{"formula": "h-boron nitride", "case": "vacancy-C pair (V_N–C_B), at the measured lattice, charge -1, spin 1/2, about C1 symmetry", "xc": "PBEsol on HSE06 geometries", "remark": "this charge is never the stable one", "total boron spin population [electrons]": 0.21, "total carbon spin population [electrons]": 0.54, "total nitrogen spin population [electrons]": 0.25}
{"formula": "alpha-quartz silica", "case": "Zr-B pair (Zr_Si–B_Si), charge 0, spin 1/2, about C1 symmetry", "xc": "DD-PBE0 on HSE06 geometries", "total boron spin population [electrons]": -0.02, "total oxygen spin population [electrons]": 1.02, "total silicon spin population [electrons]": 0.00, "total zirconium spin population [electrons]": 0.00}